First-principles data

compound  space group  system  theory  remark  result
the gas-phase dissociative ionization e⁻ + HfCpH3 → HfCpH2 + H⁺ + 2 e⁻  -  -  B2GP-PLYP-D3(BJ)//ωB97X-D3(BJ)  not checked against measurements  thermochemical reaction threshold ΔE(0 K) 16.88 eV
gaseous YMe2(OH)  -  name: hydroxodimethylyttrium  ωB97X-D3(BJ)  -  distance from central Y to ligand C 2.370 Å; distance between the yttrium and oxygen atoms 2.020 Å; C–Y–C angle 115 degrees; C–Y–O angle 120 degrees
TiC  Fm-3m  γ-line for a rigid shift of 1/6[-1-12] on the (111) plane  PBEsol on r2SCAN geometries  not checked against measurements  γ-surface energy at the full slip vector, atoms relaxed only perpendicular to the slip plane 2936 mJ/m²
gas-phase reaction PdCp(allyl) + H2 → PdCpH + propene  -  -  CCSD(T)//PBE0-D3(BJ)  not checked against measurements; the saddle lies below the separated products; oxidative addition wasn't searched  one-step activation enthalpy at 298 K relative to the separated reactants 132.8 kJ mol⁻¹